| Formula | Symmetry | System | Theory | Remark | Result |
|---|---|---|---|---|---|
| the aqueous equilibrium [Ge(C3H3O4)(OH)3] + H2O ⇌ [Ge(C3H2O4)(OH)3(H2O)]⁻ + H⁺ | - | ligand, in any protonation state: malonate | ωB97M-V/SMD//B3LYP-D4 with no outer waters and a literature proton hydration energy | this method missed its lab check; the method's mean absolute error on like measurements is 4.1 log units | pKa (25 °C) 2.0; standard-state reaction Gibbs free energy (25 °C) 11.2 kJ/mol |
| the reaction NH2NH* → NH2* + NH* on N-terminated ε-TaN(10-11) | - | - | r²SCAN+rVV10//rev-vdW-DF2 | not checked against measurements | surface reaction energy ΔE, each adsorbate in its own cell -3.13 eV |
| RuAl | Pm-3m, #221 | [1-10] step on the (110) surface, unreconstructed, one layer high, from the vicinal (3 3 -1) surface with terraces 8.9 Å wide, second lowest-energy edge termination in PBEsol at midway chemical potentials, whose least coordinated atom is Ru with 7 neighbours, with 0.5 fewer Al atoms per period than the crystal and its terraces would have, for the Al atom with 10 neighbours within 3.09 Å | PBEsol | - | outward relaxation perpendicular to the vicinal surface relative to the bulk-terminated position -0.01 Å; average bond length change relative to bulk -1.0 % |
| c-BN | - | B-site vacancy neighboring a N-site vacancy (VB–VN), charge -1, spin 1/2, about Cs symmetry, nucleus: N with 4 B at 1.56 to 1.59 Å, 2.45 Å from the atom with the most spin, mean of 2 alike | HSE06 | - | site-projected net spin of p character (PAW sphere) 0.029 electrons |
| SiHI2* → SiHI* + I* on the Si-terminated Mo3Si(110) surface | - | - | harmonic transition-state theory on RPBE//rev-vdW-DF2 | - | log10 k_f(200 °C) in s⁻¹ 10.4; log10 k_f(300 °C) in s⁻¹ 10.8; log10 k_f(400 °C) in s⁻¹ 11.1; log10(k_rev/s⁻¹) at 300 °C, per site at unit coverages 10.0 |
| gaseous WF6(PMe3)⁻ | - | doublet, in loosely held pieces, anion of: hexafluoro(trimethylphosphine)tungsten | ωB97X-D3(BJ) | - | zero point energy (ZPE) 3.418 eV |
| amorphous InGaZnO_x (In/Ga/Zn molar ratio 3/1/2) | - | In atom (bonded to 6 O at 1.99 to 2.54 Å), defect-free, quenched sample 7 | r²SCAN | such values missed their lab check, which had only other elements; a learned potential made the glass | ¹¹⁵In C_Q -430 MHz; asymmetry parameter η of the electric field gradient tensor 0.58 |
| a free-standing (-111) film of 5 cation layers cut from monoclinic (P21/c) HfO2 | - | with 2 H2O taken up on each face per 44 Å² cell | r²SCAN+rVV10 | the same calculation in HSE06 missed its lab check; sensitive to the arrangement of H; the k-mesh can miss a band edge | ionisation potential from the bulk valence band maximum averaged over the two faces 6.54 eV |
| the aqueous reaction HOOCCOOH + Ti(OH)3(NHTi(OH)3) → Ti(OH)3(OC(O)(C(O)(OH))) + Ti(OH)3(NH2) | - | undissociated molecules at 1 mol/L in pure water, no explicit solvent | r²SCAN-D4/SMD//B3LYP-D4 | checked against only a few measurements | G(products) − G(reactants) at 25 °C -80.3 kJ/mol |
| InGaZnO4 (amorphous, low density, 5.24 g/cm³) | - | In atom (neighbours O at 2.02, 2.04, 2.12 and 2.13 Å; nearest metal Ga at 3.17 Å; 2.48 Å from the defect) at an O vacancy (charge +2; the missing O was bonded to 1 In, 2 Ga and 1 Zn; nearest metals Ga at 1.9 Å, Ga at 2.0 Å, Zn at 2.1 Å, In at 2.5 Å and Zn at 3.7 Å) | LAK on r²SCAN geometries | such values missed their lab check, which had only other elements; a learned potential made the glass; includes a lasting rearrangement of the glass | ¹¹⁵In C_Q -319 MHz; asymmetry parameter η of the electric field gradient tensor 0.25 |
| the gas-phase reaction [Ga(vinyl)Cl2]2 → 2 Ga(vinyl)Cl2 | - | - | CCSD(T)//PBE0-D3(BJ) | not checked against measurements | dissociation enthalpy (T = 298 K) 91.4 kJ/mol |
| clean W(110) vs. amorphous SiO2 with 4.1 OH/nm² | - | initial uptake of HfCl4 after the inhibitor butyltrihydroxysilane (100 Pa; a full layer wherever it stays), precursor at 10 Pa | transition-state theory on optB88-vdW//r²SCAN+rVV10 (no better than guessing on published processes) | r2SCAN+rVV10 missed its lab check on sticking probabilities; first steps on ideal surfaces, not a film's selectivity; one patch of a glass that a learned potential made; the limits are for a further step that takes 1 s or no time; the slab has a lower form; this approach missed its lab check on selectivity; uptake on SiO2 may be too high; uptake on W(110) is rough | lower limit of log10 of the uptake-rate ratio W(110)/SiO2 at 250 °C -34.3; lower limit of log10 of the uptake-rate ratio W(110)/SiO2 at 350 °C -29.7; maximum log10 ratio of uptake rates, W(110) over SiO2, at 250 °C (upper bound) -17.9; maximum log10 ratio of uptake rates, W(110) over SiO2, at 350 °C (upper bound) -15.8 |
| amorphous InGaZnO_x (In/Ga/Zn molar ratio 3/2/1) | - | O atom (bonded to 2 In and 2 Zn at 1.95 to 2.19 Å), defect-free, quenched sample 1 | r²SCAN | such values missed their lab check; a learned potential made the glass | C_Q(¹⁷O) 1.60 MHz; asymmetry parameter η of the electric field gradient tensor 0.84 |
| amorphous In-Ga oxide (In:Ga = 1:5) | - | O atom (bonded to 3 In and 1 Ga; to 2 In and 1 Ga without the defect; 2.48 Å from the defect) at interstitial H (charge -1; as H on metal; nearest metals Ga at 1.6 Å, In at 2.5 Å, Ga at 3.0 Å, Ga at 3.2 Å and Ga at 3.5 Å) | LAK on r²SCAN geometries | such values missed their lab check; a learned potential made the glass; usually not the lowest form at this charge | C_Q(¹⁷O) 1.40 MHz |
| bare GaN(10-10) surface | - | - | r²SCAN ΔSCF on r²SCAN+rVV10 geometries | its lab check passed, but had no case like this; its calibration, in a metal, may not carry over | bulk-like Ga 2p3/2 binding energy at about 5 Å depth (vacuum-level reference, calibrated using one measured line) 1121.56 eV |
| free pair of neutral palladium and bismuth atoms | - | lowest electronic state found, spin-unrestricted | scalar-relativistic r²SCAN | spin-contaminated, so the true ground state's may differ | net unpaired electron count at an internuclear distance of 0.6 Å 1 |
| WSi2 | - | [1-10] step on the (110) surface, C11b structure, unreconstructed, one layer high, from the vicinal (2 2 -1) surface with terraces 15.6 Å wide, second lowest-energy edge termination in PBEsol at midway chemical potentials, whose least coordinated atom is Si with 5 neighbours, stoichiometric | RPBE on rescaled PBEsol geometries | such dipoles came out smaller than the few measured ones | step-edge dipole p_step per unit cell along the step (positive if the work function drops) -0.237 D |
| surface reaction Ru(CH2CHCH2)2_ads → Ru(CH2CHCH2)(CH2CCH2)_ads + H_ads on single-crystal Ru(0001) | - | - | harmonic transition-state theory on rev-vdW-DF2 | this method missed its lab check on barriers; the barrier may be far too high, as the path may not begin at the reactant's lowest pose | log10 k_f(200 °C) in s⁻¹ 7.7; log10 k_f(300 °C) in s⁻¹ 8.7; log10 k_f(400 °C) in s⁻¹ 9.4; log10(k_rev/s⁻¹) at 300 °C, per site at unit coverages 4.2 |
| amorphous InGaZnO_x (In/Ga/Zn molar ratio 3/1/1) | - | O atom (bonded to 3 In; 2.66 Å from the defect) at an O vacancy holding one H (charge -1; as H on metal; the missing O was bonded to 3 In; nearest metals In at 1.8 Å, In at 2.0 Å, In at 2.5 Å, Zn at 2.6 Å and In at 3.6 Å) | r²SCAN | not checked against measurements; a learned potential made the glass; metals trap two of the electrons, and in HSE06 such forms are almost never as stable as charge +1; without the cell's charged background, about 0.2 eV higher per unit of positive charge; with the core hole its sign may differ | O 1s binding energy shift in the initial-state approximation, relative to the O mean in the pristine film -0.31 eV; O 1s binding energy shift without final-state effects, relative to the same atom in the absence of the defect -0.03 eV |
| reactant complex (RC) of the silylation RhCl3(g) + Si2H6(g) → Rh(SiH3)Cl2(g) + SiH3Cl(g) | - | singlet | ωB97X-D3(BJ) | - | Si–Cl distance (bond formed in the reaction) 3.13 Å; bond order (Mayer) of the Si–Cl bond formed on going from reactants to products 0.04 |
| reaction in which H2O2 in water oxidizes the germanium–silicon bond of the SiGe model cluster Ge(GeH3)2(OH)-SiH3 | - | 3 further explicit waters, etchant at 1 mol/L, multistep oxidation | ωB97M-V/SMD//B3LYP-D4 | this method missed its lab check | relative electronic energy of the pre-reactive complex (separated reactants set to zero) -38.5 kJ/mol; ΔE_elec of TS1 (Si–O formation, 2 H transfers) vs. separated reactants 23.1 kJ/mol; electronic energy of the intermediate relative to the separated reactants (with the bond whole) -4.7 kJ/mol; electronic energy of the second transition state relative to the separated reactants (Ge-O forms, Ge-Si breaks, O-O breaks and 2 H transfers) 37.3 kJ/mol; electronic energy of the product complex relative to the isolated reactants -493.1 kJ/mol |
| the gas-phase dissociation CoCl2(PMe3) → CoCl2 + PMe3 | - | - | PBE0-D3(BJ)//ωB97X-D3(BJ) | not checked against measurements | energy required to break the bond at T = 0 K 1.44 eV |
| amorphous In-Ga-Zn oxide (In:Ga:Zn = 2:3:1) | - | 102 O atoms, defect-free, quenched sample 2 | HSE06 on r²SCAN geometries | such values missed their lab check; a learned potential made the glass | absolute oxygen-17 quadrupolar coupling C_Q averaged over all oxygen atoms 4.33 MHz; mean absolute value of C_Q (e²qQ/h) for ¹⁷O at the 64 sites bound to 3 metal centres 5.23 MHz; mean absolute value of C_Q (e²qQ/h) for ¹⁷O at the 37 sites bound to 4 metal centres 2.73 MHz |
| H interstitial near the amorphous HfO2/amorphous InGaZnO4 interface | - | 1.3 Å into the amorphous HfO2 from interface 1, bonded to 1 O at charge +1, bonded to 2 Hf at charge -1 | HSE06 | one site in one model; shallow levels aren't counted | stable charge q between the valence and conduction band edges of a-InGaZnO4 1 e |
| (Ca, Ti)-codoped w-Al0.67Sc0.33N with Ca on 4.17% and Ti on 4.17% of cation sites | - | stress-free, one quasi-random Al28Sc16Ti2Ca2N48 cell | r²SCAN | the same calculation in r2SCAN+rVV10 missed its lab check | ion-clamped dielectric constant perpendicular to c 5.16; high-frequency dielectric constant parallel to the c axis 5.43 |
| aqueous cleavage of the Si-O bond of Si(OSi(OH)3)(OH)2-OSi(OH)3 (a cluster model of SiO2) by HF | - | 3 further explicit waters, etchant at 1 mol/L, associative path | PBE0-D3(BJ)/SMD//B3LYP-D4 | this method missed its lab check | reactant-complex free energy at 25 °C, referenced to the free reactants -2.4 kJ/mol; Gibbs free energy of the first transition state (Si-F bond formation) relative to the separated reactants at 25 °C 51.1 kJ/mol; Gibbs free energy of the first intermediate (adduct) relative to the separated reactants at 25 °C 35.5 kJ/mol; Gibbs free energy change from the isolated reactants to the second transition state (hydrogen transfer) at 25 °C 35.1 kJ/mol; G_rel of intermediate 2 (adduct, 25 °C, reference: reactants at infinite separation) 34.9 kJ/mol; G_rel of the 3rd TS (Si-O bond-breaking step, T = 25 °C, zero at isolated reactants) 37.7 kJ/mol |
| model 2 of the a-SiO2/a-InGaZnO4 interface with a nearby O vacancy and added S | - | 1.3 Å into the amorphous InGaZnO4 from interface 2 | HSE06 | one site in one model; shallow levels aren't counted; includes a wider rearrangement of the stack; its depth differs with its charge | lowest-formation-energy charge state with the Fermi level at the valence band edge of amorphous InGaZnO4 4 e; q at E_F = E_CBM of amorphous InGaZnO4 0.00 e |
| substitutional N_O in the O-enriched (+5.6 O/nm²) W(110)/m-HfO2(010)/W(110) junction | - | 9.0 Å from the electrode's outer plane at interface 1, in the monoclinic HfO2, at a site bonded to 3 Hf, 9.4×10¹³ per cm² | HSE06 | one site in one model; the defect moves or rebonds away from this site; includes a wider rearrangement of the stack; not checked against measurements | E_form (E_F = electrode Fermi level, μ referenced to molecular N2 and O2) 3.75 eV |
| reaction IrH(CO)4(g) + e⁻ → Ir(CO)4(g) + H⁻(g) | - | - | ωB97M-V//ωB97X-D3(BJ) | not checked against measurements | thermochemical onset at 0 K 2.45 eV |
| C6H6⁺ + W(C6H6) + 2e⁻ fragmentation channel of gas-phase W(C6H6)2 under electron impact | - | - | ωB97M-V//ωB97X-D3(BJ) | not checked against measurements; a ground state's spin is unsure | thermochemical onset at 0 K 13.18 eV |
| B1 MgO with 1 substitutional Be on the Mg sublattice per 16-formula-unit supercell | - | (111) film at +1% biaxial strain, space group Cm | PBEsol | not checked against measurements | lowest Γ-point optical phonon frequency (32-atom cell, no LO-TO splitting) 189 cm⁻¹; ω_max(Γ) (optical modes, 32-atom cell, no LO-TO splitting) 703 cm⁻¹ |
| amorphous In-Ga-Zn oxide (In:Ga:Zn = 5:1:6) | - | O atom (bonded to 4 In at 2.07 to 2.32 Å), defect-free, quenched sample 3 | HSE06 on r²SCAN geometries | such values missed their lab check; a learned potential made the glass; the sign means little, as η is near 1 | C_Q(¹⁷O) -1.81 MHz |